LuSbO4 (P2/c); PET-OMAD-S (machine-learned potential); shear modulus (VRH average) 61.64 GPa; isotropic Young's modulus in the Voigt–Reuss–Hill (VRH) scheme 155.3 GPa; Voigt-Reuss-Hill Poisson ratio ν_VRH 0.260; isotropic aggregate VP 4.911 km/s; shear sound speed (polycrystalline) 2.797 km/s; θD from elastic constants 397.0 K
Ga2Pt3Ba (P6/mmm, hexagonal); PBEsol; shear modulus (VRH average) 62.66 GPa; isotropic Young's modulus in the Voigt–Reuss–Hill (VRH) scheme 163.0 GPa; elastic tensor component C11 217.2 GPa; elastic tensor component C12 79.63 GPa; elastic tensor component C13 95.84 GPa; elastic tensor component C33 258.4 GPa
CoTa4P (I422, tetragonal); PET-OMat-S (machine-learned potential); shear modulus (VRH average) 108.0 GPa; isotropic Young's modulus in the Voigt–Reuss–Hill (VRH) scheme 277.5 GPa; elastic tensor component C11 361.9 GPa; elastic tensor component C12 152.4 GPa; elastic tensor component C13 152.0 GPa; elastic tensor component C33 306.9 GPa
Sc2Te3 (Immm, orthorhombic); r²SCAN; shear modulus (VRH average) 26.25 GPa; isotropic Young's modulus in the Voigt–Reuss–Hill (VRH) scheme 63.70 GPa; Voigt-Reuss-Hill Poisson ratio ν_VRH 0.213; isotropic aggregate VP 3.760 km/s; shear sound speed (polycrystalline) 2.269 km/s